Co8Ge2B3 (Pmmn) was studied in r²SCAN, where its electric field gradient Vzz at Ge equals 12.0 ×10²¹ V/m², its EFG asymmetry parameter η at the Ge site equals 0.43, its Ge quadrupolar coupling magnitude equals 56.9 MHz and its highest Ge NQR frequency equals 9.34 MHz. As1 Mn2 Na1 O6 (No. 146) was studied in HSE, where its computed lowest direct bandgap equals 2.29 eV. Cu1 Nd1 S2 (No. 14) was studied in r²SCAN, where its stiffness coefficient c46 equals -5.0 GPa. Fe1 H6 Li1 Na3 (No. 166) was studied in r²SCAN, where its conduction-band density-of-states effective mass equals 1.8 m₀, its effective density of states at the conduction band edge at 300 K equals 6.3e+19 cm⁻³, its spacing of the two lowest CBs equals 0.00 eV, its mh* equals 16 m₀, its hole density-of-states effective mass equals 22 m₀ and its Nv at 300 K equals 2.7e+21 cm⁻³. Within r2SCAN+rVV10, Ce1 Na2 Te4 U1 (No. 10) is found to have a shortest U–Te distance of 3.17 Å, a shortest Ce–Te distance of 3.19 Å and a shortest Na–Te distance of 3.23 Å. Ag2 Ge1 Mg1 Sr1 (No. 44) was studied in r²SCAN, where its real part ε1 of the complex permittivity for 633 nm light equals -0.80 and its imaginary permittivity ε″ at 633 nm equals 15. LaNi3ZnAl (P2/m) was studied in r²SCAN, where its ρ × λ (worst axis) equals 12.3 ×10⁻¹⁶ Ω m². Within r2SCAN+rVV10, At3 Cs2 K1 (No. 164) is found to have an energy offset between the first and second valence bands of 0.00 eV. Within r²SCAN, Ca3 Mn1 P3 (No. 44) is found to have a shortest Mn–P distance of 2.36 Å and a shortest Ca–P distance of 2.82 Å. Within r²SCAN, Ag1 Ba1 Cu1 (No. 187) is found to have a reflectivity for light of wavelength 450 nm of 46 %, a reflectivity for light of wavelength 550 nm of 54 %, a reflectivity for light of wavelength 633 nm of 57 % and a reflectivity for light of wavelength 650 nm of 58 %. Co1 Se2 Ta1 (No. 14) was studied in r2SCAN+rVV10, where its V/N equals 19.4 Å³ per atom. Cl8 K1 Na1 Sc2 (No. 10) was studied in r2SCAN+rVV10, where its V/N equals 26.1 Å³ per atom.